Task: estimate the DFT-r2SCAN result for a suspended (001)-oriented film, 0.39 nm in thickness, of WSi2 (tungsten silicide) (I4/mmm) (3 atomic layers, Si termination top and bottom, bulk-truncated d_12(Si–W) = 1.29 Å).
Answer: relaxed interlayer distance between layers 1 and 2 from the top 1.233 angstrom and relaxed interlayer distance between layers 2 and 3 from the top 1.233 angstrom

Task: estimate the HSE06 ΔSCF on r2SCAN+rVV10 geometries result for an O atom (bonded to C and Si of the surface; accepting an H bond from O) of reacted atomic O (turned into CH3O (with CH3 from the slab, on Si)) on low-cristobalite SiO2 (101) facet carrying trimethylsilyloxy groups at 2.4/nm² and OH at 2.4/nm² (adsorption density 0.61 nm⁻²) (remark: not checked against measurements; one of several forms of this termination; other products may be lower).
Answer: oxygen 1s core-electron binding energy shift (ΔCEBE) from O bonded to 2 H in gaseous H2O -2.57 eV

Task: estimate the ωB97M-V//ωB97X-D3(BJ) result for the unimolecular decomposition of MoSCl3(g) to MoCl3(g) and S(g) (remark: not checked against measurements; unsure, as CCSD(T) disagrees).
Answer: bond dissociation energy (BDE) at 0 K 3.76 eV

Q: What does transition-state theory on r2SCAN+rVV10 give for the etch step (*Ge)2(*SiCl)SiCl → the surface without it + SiCl2(g) (SiCl2 leaving, with its neighbour's Cl; Ge in place of two of the site's Si neighbours) on dimer-reconstructed Si(100)-(2×1) surface with each dimer atom capped by one Cl (in-plane supercell area: 1.18 nm2) (remark: this method missed its lab check on barriers; for the first to leave a perfect terrace; the products lie above the transition state; the saddle may be that of another motion)?
A: The log10 k for crossing the barrier at 25 °C (k in s⁻¹) is -64.2, the log10 k for crossing the barrier at 250 °C (k in s⁻¹) is -30.0 and the log10 k for crossing the barrier at 600 °C (k in s⁻¹) is -11.8.

Task: estimate the r2SCAN+rVV10 result for wurtzite AlN with Hf on 8.33% of the cation sites and C on 8.33% of the anion sites (fully relaxed, single Al44Hf4C4N44 SQS, single domain) (remark: this method missed its lab check).
Answer: d33 8.3 pm/V, d31 -3.1 pm/V, d15 -2.0 pm/V and d33,f of a substrate-clamped film along the c axis 6.36 pm/V

Task: estimate the HSE06 (partly with r2SCAN force constants) + T-matrix and Boltzmann transport result for Au_C in β-carborundum (q = +3, defect density 1×10²⁰ cm⁻³, without phonon-carrier scattering) (remark: the same calculation in r2SCAN missed its lab check on dopants that give free carriers; the defect's scattering is probably a little low; from a small supercell, whose images affect the defect strongly).
Answer: phonon thermal conductivity at room temperature with defect-induced force-constant changes but no mass difference 263 W/m·K

Task: estimate the LAK on r2SCAN geometries result for In2O3 (Ia-3) with Ti on 6.25% of the In sites (1.9×10²¹ cm⁻³) (periodic array of neutral dopants, site beside 6 O, at the undoped r2SCAN lattice, site symmetry 2, no spin-orbit coupling) (remark: not checked against measurements).
Answer: computed host bandgap before doping 1.915 eV

Task: estimate the r2SCAN+rVV10 result for F on the O sublattice at the 180° domain boundary on (010) in polar orthorhombic HfO2 (Pca2_1, No. 29) (DW type: tetragonal pattern conserved with no polar-layer offset, charge: +1, defect position in nonpolar parent cell: (0.25, 0.75, 0.25), site: 3-fold O, DW area per defect: 53 Å²) (remark: not checked against measurements; uncorrected for its images' field, which can attract the wall).
Answer: binding energy of the defect to the domain wall, positive for attraction -0.003 eV and absolute energy difference between the two domains 0.008 eV

Q: What does rev-vdW-DF2//r2SCAN+rVV10 give for the etch step (*Ge)2(*SiBr)GeBr → (*Ge)2GeBr2 + *Si (Br moving from its neighbour; once the site has reacted with 1 Br2) on bare Si0.5Ge0.5(100), with buckled dimers (p(2×2)) (1.22 nm² cell) (remark: r2SCAN+rVV10 missed its lab check on barriers; a higher saddle may lie on the way; one random arrangement of the alloy; other bonds change too; the saddle covers only a later part of the step)?
A: The energy barrier is 0.41 eV.

Q: What does ωB97M-V/SMD//B3LYP-D4 give for the Si-Si cleavage step in aqueous OH⁻ etching of the silicon beneath the native oxide (modeled with the Si(OSiH3)3-SiH3 cluster) (associative attack at 1 molar etchant, with 3 more water molecules included explicitly) (remark: this method missed its lab check)?
A: The electronic energy of the pre-reaction complex with respect to the separated reactants is -26.9 kJ mol⁻¹, the ΔE_elec of TS1 (Si–O formation, H transfer) vs. separated reactants is -25.7 kJ mol⁻¹, the E_el(INT1, adduct) − E_el(separated reactants) is -86.8 kJ mol⁻¹, the electronic energy of TS2 (Si–Si bond cleavage) relative to separated reactants is -53.1 kJ mol⁻¹, the ΔE_elec of INT2 (bond broken, new group on the center) vs. separated reactants is -85.3 kJ mol⁻¹ and the ΔE(TS3, H transfer) relative to isolated reactants is -79.2 kJ mol⁻¹.

Task: estimate the RPBE on r2SCAN+rVV10 geometries result for lone lead atom on a free-standing one-layer h-BN membrane with a 21.8° pentagon/heptagon tilt grain boundary of the B-B bonded type (remark: the same calculation in r2SCAN+rVV10 missed its lab check).
Answer: E_b at the lowest-energy site, relative to the free atom (positive = bound) 0.19 eV, energy at the top of the pass-through barrier, relative to the atom far from the sheet 6.54 eV, energy of the lowest-energy site referenced to the adatom on the pristine sheet -0.17 eV and E_TS for penetration vs. adatom on the pristine sheet 6.56 eV

Task: estimate the DFT-HSE06 result for free-standing 2H-WS2 monolayer with an adsorbed O atom (remark: such sites, shapes and spins missed their lab check).
Answer: total spin moment, charge state 0 0.0 μB, O–S bond length to the nearest neighbor (q = 0) 1.47 angstrom, O atom height h relative to the outer atomic plane of the sheet at charge 0 1.37 angstrom and Bader charge of the O atom in charge state 0 -1.27 e

Q: What does r2SCAN+rVV10 give for a vacuum-separated Hf0.5Zr0.5O2 (111) slab containing 5 cation layers and constructed from the monoclinic structure (space group P21/c) (6 H2O adsorbed on each side of the slab per 49 Å² cell, alternating Hf and Zr cation planes) (remark: not checked against measurements; some molecules are loosely bound and turn easily; sensitive to the arrangement of H)?
A: The average bond length of OH bonded to 2 cations on the surface with the lower vacuum level is 2.13 angstrom, the mean net charge per OH from Bader analysis (bound to 2 cations, lower-vacuum-level face) is -0.68 e, the mean Bader charge of H2O bound to no cations (at the face with the lower vacuum level) is 0.00 e, the mean d(cation–H2O) for H2O bonded to 1 cation on the face with lower E_vac is 2.30 angstrom and the average Bader charge q(H2O) at sites with 1 nearest-neighbour cation on the face of lower vacuum level is 0.00 e.

Task: estimate the a collision-limit estimate on PBE0-D3(BJ) result for the gas-phase reaction Zr(NMe2)3(OEt) → Zr(NMe2)3 + OEt (remark: not checked against measurements).
Answer: upper limit of log10 k∞ (k∞ in s⁻¹) at 200 °C -31.8, upper limit of log10 k∞ (k∞ in s⁻¹) at 300 °C -22.9 and upper limit of log10 k∞ (k∞ in s⁻¹) at 400 °C -16.6

Task: estimate the rev-vdW-DF2 result for loss of one H atom from adsorbed CH3CH(CH3)NCHCNC(CH3)CH3 to the surface, forming CH3CH(CH3)NCHCNC(CH2)CH3* and H*, on Si-terminated NiSi2(111).
Answer: breaking C-H bond distance at the TS 1.56 angstrom, TS imaginary mode frequency with a frozen slab (absolute value) 921 cm^-1, q_Bader(ads) at the TS -1.82 e and ZPE difference between transition state and initial state -0.16 eV

Task: estimate the CCSD(T) with measured sublimation enthalpies result for the reaction RuCp2(g) + 6 O3(g) → Ru(s) + 8 CO2(g) + 2 CO(g) + 5 H2(g).
Answer: heat of reaction at 298 K (ΔH) -46.35 eV

Task: estimate the scalar-relativistic r2SCAN result for an isolated pair of neutral Be and Ti atoms (lowest electronic state found, classical scattering by the repulsive part of the potential, by centre-of-mass energy) (remark: not checked against measurements).
Answer: diffusion cross section at 100 eV 1.76 Å², diffusion cross section at 300 eV 0.901 Å², diffusion cross section at 1000 eV 0.359 Å² and diffusion cross section at 3000 eV 0.135 Å²

Task: estimate the r2SCAN+rVV10 result for Ta_i in ordered In0.75Al0.25As (P-43m) (chemically ordered alloy) (remark: the spin is unsure; a lower state may be missing).
Answer: number of unpaired electrons per defect of charge +5 0.0, number of unpaired electrons per defect of charge +4 1, number of unpaired electrons per defect of charge +3 2, number of unpaired electrons per defect of charge +1 2, μ_Ta in the PAW sphere at defect charge state q = +4 0.54 μB and μ_Ta in the PAW sphere at defect charge state q = +3 0.90 μB

Q: What does ωB97M-V/C-PCM//B3LYP-D4 give for the reaction of the OH⁻ anion with Si(OH)3–N(CH3)2 (model compound for SiCN) that cleaves the Si–N linkage in water (associative attack at 1 molar etchant, with 3 more water molecules included explicitly) (remark: this method missed its lab check; ωB97M-V's Si-N barriers are far below those from measured etch rates)?
A: The free energy of activation ΔG_act (25 °C, max. rise from reactants or any prior minimum) is 42.2 kJ mol⁻¹ and the log10(k_Eyring/s⁻¹) per bond at 25 °C with 1 mol/L etchant is 5.4.

Q: What does RPBE at r2SCAN's lattice give for Al on Ga's site next to N on O's site in InGaZnO4 (P2/m) (Ga and Zn ordered in rows, charge +2, C1 but nearly Cs symmetry, local vibrational mode: the highest of 4 found about its light atoms, mainly a stretch of O-N) (remark: its lab check passed, but had no case like this; the defect has a further local mode, which wasn't calculated)?
A: The vibrational frequency in the harmonic approximation is 955 cm^-1.

Q: What does DFT-r2SCAN give for ordered B-for-Al substitution (1 per 8 Al sites) in AlN (aluminium nitride) (P6_3mc) (WZ structure, P3m1 Al7BN8 cell, charge state q = 0, tension ∥ [0001], other σ_ij = 0)?
A: The strain energy at 1% tensile strain is 1.1 meV per atom, the strain energy at 2.5% tensile strain is 7.0 meV per atom, the strain energy at 5% tensile strain is 28.0 meV per atom, the strain energy at 6.2% tensile strain is 43.4 meV per atom, the strain energy at 7.5% tensile strain is 61.9 meV per atom and the strain energy at 8.1% tensile strain is 71.8 meV per atom.

Q: What does DFT-r2SCAN give for Pd_Si in β-trisilicon tetranitride (P6_3/m) (total magnetic moment 2 μB for q = 0 and 3 μB for q = -1) (remark: the spin is unsure; this method missed its lab check)?
A: The ε(0/−) − E_v is 1.07 eV and the E_c − ε(0/−) is 3.92 eV.

Q: What does RPBE//rev-vdW-DF2 give for SiClCH2CHCH2* on the Si-terminated RhSi(011) surface (MnP structure type, axes b < a < c) (remark: the same calculation in rev-vdW-DF2 missed its lab check)?
A: The formation energy w.r.t. CH4(g) + SiH4(g) + HCl(g) + H2(g) is 2.09 eV.

Task: estimate the HSE06+rVV10 on r2SCAN+rVV10 geometries result for single Pt atom on freestanding 1T-HfSe2 monolayer with two Se vacancies at nearest sites on opposite faces (landing site, 46 atoms in the sheet supercell).
Answer: absolute HOMO level on the vacuum scale, atom side -4.92 eV and bottom empty electronic level, measured from the vacuum level on the side where the atom sits -4.63 eV